{"formula": "Ga₂Se₃", "sg": "P6₁22", "case": "at p = 1.5 GPa", "experiment": "Ga2Se3 (phase not stated) at ambient pressure: band gap = 1.9 eV", "xc": "HSE06@PBE", "computed VBM–CBM gap [eV]": 2.17}
{"formula": "HfVCSi", "sg": "R3m", "xc": "WC", "computed VBM–CBM gap [eV]": 0.00}
{"formula": "WMoO₆", "sg": "Pmm2", "case": "ε_biax = -3% in the (001) plane", "xc": "GGA-PBEsol", "volume per atom [Å³ per atom]": 13.6}
{"formula": "HfW₂NbO₈", "sg": "P2/m", "xc": "GGA-PBEsol", "ΔE_f [eV per atom]": -2.39}
{"formula": "hexagonal GaP", "case": "at p = 1.5 GPa", "xc": "PET-MAD-S 1.6 (machine-learned potential)", "remark": "doubtful: it includes the strain energy of another functional's geometry", "ΔH relative to P63/mmc [meV per atom]": -532.1}
{"formula": "Pb₂HfNbO₆", "sg": "P4/mmm", "case": "ε_biax = +2.4% in the (110) plane", "xc": "PET-OMAD-S (machine-learned potential)", "energy relative to the unstrained structure [meV per atom]": 16.16, "direction-averaged in-plane stress σ_ip (positive for tension) [GPa]": 7.613}
{"formula": "Nb₂Ti₂CN₃", "sg": "Cmmm", "case": "ε_[001] = -0.75%, uniaxial", "xc": "TPSS", "density of electronic states g(E) within roughly 0.2 eV on either side of the Fermi level [states/eV per atom]": 0.404, "energy relative to the unstrained structure [meV per atom]": 0.806, "uniaxial stress (+ tensile, − compressive) [GPa]": -2.663}
{"formula": "PbAg₄Sb₂", "sg": "R3̄m", "xc": "PET-MAD-S 1.6 (machine-learned potential)", "elastic stiffness c11 [GPa]": 103.4, "elastic stiffness c12 [GPa]": 54.91, "elastic stiffness c13 [GPa]": 47.14, "elastic stiffness c33 [GPa]": 73.94, "elastic stiffness c44 [GPa]": 12.62}
{"formula": "rhombohedral double perovskite Ba₂BiTaO₆", "xc": "GGA-PBE", "volume per atom [Å³ per atom]": 16.2}
{"formula": "ZrAl2", "sg": "Fddd", "xc": "GGA-PBE", "remark": "without LO-TO splitting", "highest optical phonon frequency at Γ [1/cm]": 338}
{"formula": "Ru7Pt3", "sg": "Amm2", "case": "-2.4% uniaxial strain along [001]", "xc": "GGA-PBEsol", "first-shell Pt bond distance (max.) [Å]": 2.739, "average transverse strain [%]": 0.670}
{"formula": "WMoTe₄", "sg": "P3̄m1", "case": "ε_[0001] = -2%, uniaxial", "xc": "LAK", "computed VBM–CBM gap [eV]": 0.82}